First-principles data

Within r²SCAN, a Se dopant on a S site in rhombohedral LaCu3S3 (R-3, rhombohedral) (substitution level 1/12) is found to have a substitution energy E_sub of 0.36 eV.